DFT results

[DFT-PBEsol] Ge(100)-(2×1), with one H on each dimer atom, band of the bend of GeH bonded to three Ge (6 modes per cell) at the reacting site after the step Ge-H* + Hf(NMe2)4 → Ge-Hf(NMe2)3* + HNMe2, 1.3 nm² cell (remark: the product may have lower forms): harmonic wavenumber (intensity-weighted mean) = 530 cm-1
[r²SCAN+rVV10] Cu₂O(100) with 5.6 bridging OH per 100 Å² (model for the native oxide on copper), H2 adsorbed on a full inhibitor layer of ethanol (bound by EtOH + OH* → C2H5O* + H2O; 5.6 per nm²), 1.43 nm² periodic slab model: shortest distance from the molecule's H to the surface's H = 2.73 Å, net Bader charge of the adsorbed molecule = 0.00 e
[r²SCAN + Landauer transport] Sn at the Σ3 (111)[1-10] symmetric tilt grain boundary in bcc Mo, substituting for Mo, 5.82 solute atoms per nm² (remark: this method missed its lab check on pure metals' clean boundaries; may not be converged): specific resistance added to the clean boundary's = 1.14 fΩ m², specific resistance = 1.93 fΩ m², mean electron reflection probability = 70.0 %, Landauer conductance per area = 0.3630 ×10¹⁵ S/m²
[PBEsol at r²SCAN's lattice] baddeleyite-type HfO₂, N_O-Sr_Hf, charge +2, at a 3-fold site of O, C1 symmetry, local vibrational mode: the highest of 2, mainly a stretch of O-N (remark: its lab check passed, but had no case like this): harmonic wavenumber (96-site cell, one k-point) = 1119 cm-1
[r²SCAN on r²SCAN+rVV10 geometries] RuAl(110) (clean surface), C atom (bonded to H and 2 C, and to 2 Ru of the surface; one of 2 alike) of intact adsorbed MgCp2, coverage = 1.00/nm2 (remark: partly dissociated, with a bond stretched by over 18%; at best metastable, as a reacted form is lower): Bader charge of C (ground state) = -0.20 e, Bader charge of C (with the core hole, counting its charge) = -1.13 e, adsorbate's gain of Bader electrons with the core hole (which overstates the charge transfer) = 0.71
[DFT-r2SCAN] WSi₂ (No. 139), freestanding [100]-oriented nanowire, 1.26 nm in diameter,, W₁₀Si₂₀ per period, 30 atoms in total (remark: this method missed its lab check on elements' work functions): work function = 4.67 eV
[DFT-r2SCAN] ScAl₃ (No. 221), freestanding 0.24-nm-thick (111)-oriented thin film, 1-atomic-layer slab, [101̄] transport direction, 300 K (remark: not checked against measurements): ballistic conductance per width = 2.49 G₀/nm, ballistic conductance per cross-sectional area = 0.819 ×10¹⁵ S/m², ratio to the bulk's ballistic conductance per area = 1.43, ratio to the bulk's conductivity (at the same constant relaxation time) = 0.929
[r²SCAN on r²SCAN+rVV10 geometries] free-standing (101) slab of tetragonal (P42/nmc) ZrO₂ with 3 cation layers, 3.6 x 3.6 x 5.2 Å reference cell for hkl, uncovered surfaces (remark: not checked against measurements): surface energy (mean of both faces) = 1.23 J/m2, energy relative to the bulk monoclinic (P21/c) phase = 660.3 meV per cation, energy of the crystal that it was cut from relative to the bulk monoclinic (P21/c) phase = 79.8 meV per cation, magnitude of the difference between its faces' vacuum levels = 0.00 eV
[r²SCAN+rVV10] MoO₂Cl₂ on the bare GaN(101̄0) surface, undissociated, 1.01 molecules/nm² (remark: not checked against measurements; partly dissociated, with a bond stretched by over 18%; at best metastable, as a reacted form is lower in r2SCAN+rVV10): adsorption energy (negative if bound) = -3.07 eV
[PBEsol ΔSCF on r²SCAN+rVV10 geometries] hydroxylated (0001) slab of wurtzite ZnO (bridging OH: 5.6 nm⁻²), surface Zn atom (bonded to 3 O, and to Cl of the adsorbate; 1.4 Å below the adsorbate-free surface's top heavy atom) beside intact adsorbed MoO2Cl2, coverage = 0.92/nm2 (remark: its lab check passed, but had no case like this; the slab has an unscreened polarization field; partly dissociated, with a bond stretched by over 18%; the slab's own field lowers the top's lines by roughly 0.2 eV against the substrate's; a bond of the surface opens): core-level Zn 2p3/2 binding-energy shift (relative to the substrate's own line) = 0.62 eV
[one-shot HSE06 on r²SCAN+rVV10 orbitals and geometries] free-standing slab model of the anatase (I41/amd) TiO₂ (112) surface containing 6 cation layers, +2% equibiaxial strain, adsorbate-free (remark: not checked against measurements; one-shot gaps come out too wide in this compound; the k-mesh can miss a band edge): electron affinity (mean of both faces) = 4.61 eV, computed band gap (counting any surface states) = 4.22 eV
[r²SCAN + Boltzmann transport] Sm-type Li: phonon-limited resistivity at 373 K (along a) = 12.1 μΩ cm, phonon-limited resistivity at 373 K (along c) = 11.4 μΩ cm, phonon-limited resistivity at 373 K (averaged over directions) = 11.8 μΩ cm
[transition-state theory with Eckart tunneling on PW6B95-D3(BJ)//ωB97X-D3(BJ)] gas-phase reaction Hf(CH3)2Cp2 + SiF(OSiH3)3 → Hf(CH3)Cp2F + Si(CH3)(OSiH3)3, second reactant: a molecular model of a fluoride; surface modeled: silica (remark: not checked against measurements): log10 of the rate constant in cm³ molecule⁻¹ s⁻¹ (100 °C, high-pressure limit) = -27.4, log10 of the rate constant in cm³ molecule⁻¹ s⁻¹ (200 °C, high-pressure limit) = -25.3, log10 of the rate constant in cm³ molecule⁻¹ s⁻¹ (300 °C, high-pressure limit) = -23.9, log10 of the rate constant in cm³ molecule⁻¹ s⁻¹ (400 °C, high-pressure limit) = -22.9
[rev-vdW-DF2] Ta on Zr's site in free-standing monolayer 1T-ZrS2 (remark: such values missed their lab check): transition level above valence band (+1/0) = 0.86 eV, transition level below conduction band (+1/0) = 0.27 eV, transition level relative to the vacuum level (+1/0) = -5.73 eV
[DFT (LDA)] Mn_Ni substitution at the Σ3 (111)[11̄0] STGB in CsCl-type NiAl, number of solute atoms per unit GB area = 1.76 nm⁻²: magnetic moment of the Mn solute = 1.88 μB
[DFT-HSE06] alpha-As₂Te₃, Si_Te defect, at the 4i position with 3 As nearest neighbours, average bond length 2.82 Å, with elemental reservoirs (remark: a lower state may be missing; not checked against measurements): formation energy with Fermi level in mid gap = 1.24 eV, most stable charge with Fermi level in mid gap = -2 e, formation energy with Fermi level at valence band top (charge 0) = 1.40 eV, formation energy with Fermi level at valence band top (charge -2) = 2.00 eV
[HISS] self-localized holes in the peroxide configuration (q = +2) in an amorphous In-Zn-O network with 2 In to every 1 Zn, within a few Å of an O atom contributing to the VBM, initially fourfold coordinated by Zn (1.89, 1.90, 1.94, 2.02 Å) (remark: a learned potential made the glass; not checked against measurements, and a related check on crystals missed; one site in one model): transition level below conduction band (+2/0) = 1.60 eV, transition level above valence band (+2/0) = 1.15 eV
[DFT-r2SCAN] diamond (C), B_C-Be_C, charge state 0, approximately C_3v symmetry: mean distance from B to 3 C neighbours (for the defect's B) = 1.528 Å, mean distance from Be to 2 C neighbours (for the defect's Be) = 1.594 Å, net spin moment = 1 μB
[PBEsol on HSE06 geometries] c-Si, Va_Si defect, charge +1, spin 1/2, about D2d symmetry, nucleus: Si with 3 Si at 2.34 to 2.40 Å, with the most spin, mean of 4 alike (remark: the ground state is unsure; may not be the lowest state of this charge; not fully relaxed; not the lowest state that a search found): net spin on the atom (in its Voronoi cell) = 0.125 electrons
[ωB97X-D3(BJ)] gaseous AlBr3(OMe2)⁺, doublet, cation of: tribromo(dimethyl ether)aluminium: Hirshfeld charge on the Al atom = 0.44 e, least positive Hirshfeld charge on one Br atom = -0.08 e, most positive Hirshfeld charge on one Br atom = 0.10 e, Hirshfeld charge on the dimethyl ether ligand = 0.44 e, Hirshfeld spin population on the Al atom = 0.01, lowest Hirshfeld spin population on one Br atom = 0.00
[harmonic transition-state theory on RPBE//rev-vdW-DF2] the reaction SiBrI2* → SiI2* + Br* on Si-terminated C54-TiSi2(111): log10 of the forward rate constant in s⁻¹ (200 °C) = 11.4, log10 of the forward rate constant in s⁻¹ (300 °C) = 11.6, log10 of the forward rate constant in s⁻¹ (400 °C) = 11.7, log10 of the backward rate constant in s⁻¹ (300 °C, per site at unit coverages) = 10.5
[r²SCAN with half a core hole] amorphous InGaZnO4 of low density (5.24 g/cm³), O atom (neighbours Zn at 1.92 Å (which has 4 O), Zn at 2.01 Å (3 O), In at 2.07 Å (5 O), In at 2.42 Å (5 O)), defect-free, quenched sample 1, 1 eV broadening, energy scale calibrated to ZnO's measured peak (remark: such values missed their lab check; a learned potential made the glass): onset of the O K-edge absorption (where the cross-section reaches 0.25 Mb) = 531.57 eV, centroid of the O K-edge absorption (over 528 to 548 eV) = 538.79 eV, peak energy of the O K-edge absorption (1st of 3 peaks) = 533.5 eV, peak energy of the O K-edge absorption (2nd of 3 peaks) = 536.7 eV, peak energy of the O K-edge absorption (3rd of 3 peaks) = 539.7 eV
[r²SCAN+rVV10] r-TiO₂ (rutile phase), (100) film clamped to the lattice of RuO2, space group Pnn2, the ideal rutile cell's axes (remark: not checked against measurements): lattice constant a = 4.558 Å, lattice constant b = 4.466 Å, lattice constant c = 3.106 Å, volume per formula unit = 31.61 Å³
[r²SCAN on r²SCAN+rVV10 geometries] gaseous bis(diethylamino)silane (SiH2(NEt2)2), C atom (bonded to 2 H, N and C; one of 4 alike), isolated molecule: Bader charge of C (ground state) = 0.52 e, Bader charge of C (with the core hole, counting its charge) = -0.71 e